{"compound": "Ca2Cl3Br", "space_group": "P-6m2", "system": "(11-20) surface, 11.8 Å film", "method": "PBE0@PBE", "electron affinity χ [eV]": 1.4}
{"compound": "S₂Se₃Sn₃Te", "system": "2D sheet", "method": "PBE+D3(BJ)", "ionization potential (IP) [eV]": 5.4}
{"compound": "Ga2Al3P2As3", "space_group": "Imm2", "method": "PET-OMat-S+D3(BJ) (machine-learned potential)", "remark": "without LO-TO splitting", "maximum zone-center phonon frequency (no LO-TO splitting) [1/cm]": 436}
{"compound": "lanthanum monoxide", "space_group": "Fm-3m, cubic", "method": "DFT-PBE", "remark": "doubtful: it includes the strain energy of another functional's geometry", "formation enthalpy [eV/atom]": -2.7}
{"compound": "CHf₄N₃", "space_group": "Pm-3m, cubic", "system": "neutral antisite C on the N sublattice, pure-element reservoirs, 32-atom supercell", "method": "DFT-r2SCAN", "E_f [eV]": 1.4}
{"compound": "GeSi₃W₂ (010) surface", "space_group": "Cmmm, orthorhombic", "system": "thickness t = 11.9 Å", "method": "DFT-PBE", "WF [eV]": 4.4}
{"compound": "monoclinic indium(II) selenide", "method": "DFT (LDA)", "calculated lowest direct band-gap energy E_dir [eV]": 0.887, "lab value": "InSe (rhombohedral, R3m): smallest direct gap 1.35 eV"}
{"compound": "Bi2Sc2S3Te3", "space_group": "Cm", "method": "LDA (VWN)", "calculated bandgap [eV]": 0.8}
{"compound": "NiSi₂Ti", "space_group": "Pmmm, orthorhombic", "system": "Nb at the Ti position, 1 of 8 replaced", "method": "PET-OMAD-S (machine-learned potential)", "substitution energy E_sub [eV]": 0.6}
{"compound": "Al₃CoNi₂ (110) surface", "space_group": "P4/mmm, tetragonal", "system": "thickness t = 8.0 Å", "method": "DFT-PBEsol", "WF [eV]": 4.9}
{"compound": "B₂CoFe₃", "space_group": "Fmm2, orthorhombic", "system": "Mn at the Fe position (next to 4 B, 3 Co and 8 Fe), +1.6% equibiaxial strain parallel to (010), a {110} plane of the underlying tetragonal lattice, Mn doping level 8.33%", "method": "DFT (LDA)", "DOS within ~0.4 eV of EF [states/eV per atom]": 0.919, "spin polarisation of the electronic states near the Fermi level [%]": -3.97, "net spin magnetization integrated over the cell [μ_B]": 20.97, "largest atomic spin magnetic moment [μ_B]": 1.636}
{"compound": "delta-WN", "space_group": "P-6m2", "system": "(11-20) surface, 8.6 Å film", "method": "DFT-PBE", "DOS within ~0.2 eV of EF [states/eV per atom]": 0.537}
{"compound": "Ge₅N₈Si", "space_group": "Pm, monoclinic", "system": "C at the N position (site 2 of 8), 1 of 16 replaced", "method": "DFT-PBEsol", "net spin magnetization integrated over the cell [μ_B]": 1, "largest atomic spin magnetic moment [μ_B]": 0.404}
{"compound": "actinium mononitride", "space_group": "P6₃mc, hexagonal", "method": "PET-OMat-S (machine-learned potential)", "volume per atom [Å³ per atom]": 25}
{"compound": "I₂SSb₂Se", "space_group": "Pmc2₁, orthorhombic", "system": "2D sheet, 1 ML", "method": "HSE06@PBE", "ionization potential (IP) [eV]": 6.5}
{"compound": "In₄SSe₃", "space_group": "Pmn2₁, orthorhombic", "system": "2D sheet, 2 ML", "method": "PET-MAD-S 1.6+D3(BJ) (machine-learned potential)", "cleaving energy [J m-2]": 0.3}